DFT results

Calculations on Be5Ge2N6 (C222) with MPB, on r2SCAN with the gap of HSE06 yield a shortest wavelength at which a waveguide's dispersion is anomalous of 509 nm.
Calculations on LuScAl₂O₆ (lutetium scandium aluminum oxide) (Pmn2₁, orthorhombic) with MPB, on r2SCAN with the gap of HSE06 yield a shortest wavelength at which a waveguide's dispersion is anomalous of 518 nm.